Computed values

the reaction CH3NCHC(CH2)OH* → CH3NCHC(CH2)O* + H* on Ni/Si-terminated NiSi(010) (axes b < a < c)
functional: harmonic transition-state theory on RPBE//rev-vdW-DF2
log10 of the forward rate constant in s⁻¹ (200 °C): 10.9
log10 of the forward rate constant in s⁻¹ (300 °C): 11.3
log10 of the forward rate constant in s⁻¹ (400 °C): 11.6
log10 of the backward rate constant in s⁻¹ (300 °C, per site at unit coverages): 3.4
log10 of the reaction probability per collision from the gas (300 °C): 0.0

a-InZnO (In:Zn = 2:1), O atom (bonded to 4 In; 3.24 Å from the defect) at interstitial H (charge -1; as H on metal; nearest metals Zn at 1.7 Å, In at 1.9 Å, Zn at 2.8 Å, Zn at 3.0 Å and Zn at 3.4 Å)
functional: DFT (r2SCAN)
remark: not checked against measurements; a learned potential made the glass; usually not the lowest form at this charge; includes a lasting rearrangement of the glass; without the cell's charged background, about 0.2 eV higher per unit of positive charge; with the core hole its sign may differ
initial-state O 1s binding-energy shift (relative to its element's mean in the defect-free film): 0.20 eV
initial-state O 1s binding-energy shift (relative to the same atom without the defect): -0.03 eV

zinc-blende boron phosphide, point defect Ta_B, charge q = 0, 2S = 2
functional: PBEsol (partly with r2SCAN force constants) + T-matrix
remark: not checked against measurements; leaves out scattering by the defect's spin or reorientation; from a small supercell, whose images affect the defect strongly
lowest resonant phonon-scattering frequency (sharp or broad, from the scattering phase shifts): 2.2 THz

hexagonal lanthanum oxide, nearest-neighbor N_O–H_i pair, charge +1, spin 1/2, on the O site with 6 La at a mean 2.73 Å, about C1 symmetry, nucleus: La with 6 O at 2.32 to 2.76 Å and 1 N at 2.80 Å, 2.8 Å from the atom with the most spin
functional: hybrid DFT (HSE06)
remark: this charge is never the stable one; the isotropic part lacks core polarization
isotropic ¹³⁹La hyperfine coupling a: -15.3 MHz
axial ¹³⁹La hyperfine coupling b (A∥ = a + 2b): -1.08 MHz

clean (110) surface of copper, surface Cu atom (bonded to H and 7 Cu; level with the adsorbate-free surface's top heavy atom; one of 2 alike) beside the adsorbed product of the step H2 → H* + H* (H2 dissociates at a bond to H), coverage 0.93 × 10¹⁴ cm⁻²
functional: RPBE ΔSCF on r2SCAN+rVV10 geometries
remark: the product may have lower forms
core-level Cu 2p3/2 binding energy (from the Fermi level, calibrated to one measured line): 932.61 eV
core-level Cu 2p3/2 binding-energy shift (relative to the substrate's own line): -0.20 eV

pristine bixbyite Y2O3(111) surface, ligand transfer O* + BF3 → O-BF2* + F*, which hands F to a top Y atom (originally bonded to 5 O), surface area of 1.94 nm² per cell
functional: RPBE//r2SCAN+rVV10
remark: not checked against measurements; the ligand ends on another atom
activation barrier (from the adsorbed state): 0.39 eV
transition-state energy (relative to the separated reactants): -1.60 eV
reverse barrier: 0.58 eV

bare Pt(111), surface Pt atom (bonded to 9 Pt, and to N of the adsorbate; 0.2 Å above the adsorbate-free surface's top heavy atom) beside intact adsorbed SiMe3(NMe2), coverage 0.94 per nm²
functional: r2SCAN ΔSCF on r2SCAN+rVV10 geometries
remark: its lab check passed, but had no case like this
core-level Pt 4f7/2 binding energy (from the Fermi level, calibrated to one measured line): 71.10 eV
core-level Pt 4f7/2 binding-energy shift (relative to the substrate's own line): 0.04 eV
initial-state part of the Pt 4f7/2 shift (relative to the substrate's own line): 0.02 eV
final-state (screening) part of the Pt 4f7/2 shift (relative to the substrate's own line): 0.02 eV

ζ-niobium pentoxide, point defect Be_Nb
functional: DD-RSH-CAM
transition level above valence band (+3/+2): 1.65 eV
transition level below conduction band (+3/+2): 3.17 eV
transition level above valence band (+2/0): 1.79 eV
transition level below conduction band (+2/0): 3.02 eV

free-standing (001) slab of polar orthorhombic (Pca21) Hf0.5Zr0.5O2 with 6 cation layers, slab with 2 NH3 taken up per side in a 26 Å² cell, c as the polar axis, Hf planes alternating with Zr planes, positive/negative faces defined as cut
functional: r2SCAN+rVV10
remark: not checked against measurements; the film left that phase as it relaxed, and what it became depends on the search
excess energy per surface area (mean of both faces, relative to the crystal and free NH3 at 0 K): 0.540 J/m²
energy relative to the bulk monoclinic (P21/c) phase and free NH3 at 0 K: 187.8 meV per cation

SiCl4 + PH3 → PH2SiCl3 + HCl (gas-phase protonolysis)
functional: transition-state theory with Eckart tunneling on PBE0-D3(BJ)//ωB97X-D3(BJ)
remark: the same calculation in ωB97M-V missed its lab check on rates
log10 of the rate constant in cm³ molecule⁻¹ s⁻¹ (100 °C, high-pressure limit): -34.3
log10 of the rate constant in cm³ molecule⁻¹ s⁻¹ (200 °C, high-pressure limit): -29.7
log10 of the rate constant in cm³ molecule⁻¹ s⁻¹ (300 °C, high-pressure limit): -26.7
log10 of the rate constant in cm³ molecule⁻¹ s⁻¹ (400 °C, high-pressure limit): -24.5

bare C54-phase TiSi2(001), C atom (bonded to 3 H and Zn, and to Ti of the surface; one of 2 alike) of intact adsorbed ZnMe2, coverage 0.64 × 10¹⁴ cm⁻²
functional: RPBE ΔSCF on r2SCAN+rVV10 geometries
remark: its lab check passed, but had no case like this; the thin slab distorts; the surface is metastable, as it has a lower form
core-level C 1s binding energy (from the Fermi level, calibrated to one measured line): 283.97 eV

amorphous indium gallium zinc oxide with an atomic ratio of In:Ga:Zn = 2:1:3, Zn atom (neighbours O at 1.99, 2.01 and 2.07 Å; H at 1.66 Å; nearest metal Zn at 2.88 Å; 1.66 Å from the defect) at interstitial H (charge -1; as H on metal; nearest metals Zn at 1.7 Å, Zn at 1.7 Å, Zn at 2.6 Å, Zn at 2.7 Å and Zn at 3.0 Å)
functional: DFT (r2SCAN)
remark: such values missed their lab check; a learned potential made the glass; usually not the lowest form at this charge; includes a lasting rearrangement of the glass
quadrupole coupling C_Q of ⁶⁷Zn: 20.1 MHz
field-gradient asymmetry η: 0.26